First-principles data

Formula & System & Method & Remark & Result \\
\hline
the reaction CH3C* → CH2C* + H* on Ru(10-11) & - & RPBE//rev-vdW-DF2 & - & energy barrier for the surface reaction from the adsorbed initial state 0.72 eV \\
the gas-phase dissociative ionization e⁻ + Cu(NH2)(acac) → Cu(acac)⁺ + NH2 + 2 e⁻ & acac: acetylacetonato & r2SCAN-D4//ωB97X-D3(BJ) & not checked against measurements & thermochemical threshold at 0 K 10.00 eV \\
bare Ir(111) surface & reaction AlHMe2 → AlMe2* + H* (dissociative adsorption), 1.02 nm² cell & r2SCAN+rVV10 & this method missed its lab check on barriers; a higher saddle may lie on the way; the saddle covers only a later part of the step; the saddle may be that of another motion & barrier height with respect to the start of the path 0.09 eV; ΔE‡ measured from the infinitely separated reactants -3.70 eV \\
a 4-atom Pt cluster on bare ZrN(100) & lowest form found, unreacted with the surface & DFT-PBEsol & the same calculation in r2SCAN+rVV10 missed its lab check & energy gain per atom on clustering of isolated adatoms (positive if clustering is favourable) 0.57 eV; dissociation energy for loss of one atom as an isolated adatom 0.80 eV; formation energy per atom relative to the bulk metal 0.65 eV; fragmentation energy into adsorbed clusters of 2 and 2 atoms 1.66 eV \\